DFT results

* clean Ge(100)-p(2×2) surface with asymmetric dimers, surface Ge atom (bonded to H and 3 Ge; 0.4 Å below the adsorbate-free surface's top heavy atom) beside the adsorbed product of the step N2H4 → NHNH2* + H* (N2H4 dissociates at a bond to H), adsorbed at an areal density of 0.78/nm²: r2SCAN ΔSCF on r2SCAN+rVV10 geometries (remark: a 3p hole stands in for the 3d one; the product may have lower forms) core-level Ge 3d5/2 binding energy (from the vacuum level of the adsorbate-free surface, calibrated to one measured line) 33.61 eV, core-level Ge 3d5/2 binding-energy shift (relative to the substrate's own line) -0.19 eV, initial-state part of the Ge 3d5/2 shift (relative to the substrate's own line) -0.34 eV, final-state (screening) part of the Ge 3d5/2 shift (relative to the substrate's own line) 0.15 eV
* p(2×2) asymmetric-dimer phase of clean Si0.5Ge0.5(100), surface Ge atom (bonded to 2 Si and Ge, and to Al of the adsorbate; 0.3 Å below the adsorbate-free surface's top heavy atom) beside intact adsorbed AlMe2Cl, adsorbed at an areal density of 0.82/nm²: PBEsol ΔSCF on r2SCAN+rVV10 geometries (remark: its lab check passed, but had no case like this; one random arrangement of the alloy; a 3p hole stands in for the 3d one; at best metastable, as a reacted form is lower) core-level Ge 3d5/2 binding energy (from the vacuum level of the adsorbate-free surface, calibrated to one measured line) 33.71 eV, core-level Ge 3d5/2 binding-energy shift (relative to the substrate's own line) -0.22 eV